clean (001) face of HfO2 in the monoclinic phase, surface Hf atom (bonded to 5 O, and to O of the adsorbate; 0.9 Å below the adsorbate-free surface's top heavy atom; one of 2 alike) beside reacted H2O (split into OH (on Hf) and H (on O)), coverage 0.95 per nm² by r2SCAN ΔSCF on r2SCAN+rVV10 geometries (remark: its lab check passed, but had no case like this; the surface is metastable, as it has a lower form; its calibration, in a metal, may not carry over; other products may be lower; less sure for a transition metal in a compound) → Hf 4f7/2 core ionization energy (relative to the vacuum level of the surface with no adsorbate, calibrated using one experimental peak) 22.02 eV